Calculated properties

crystal, symmetry, method, result
Ag2In, R-3m, PBEsol, cell parameter a 3.060 Å; lattice constant c 20.79 Å; theoretical density 9.768 g/cc; average nearest-neighbour interatomic distance 2.873 Å
NdCo3NiC, #191, PBE, cell parameter a 5.061 Å; lattice constant c 6.714 Å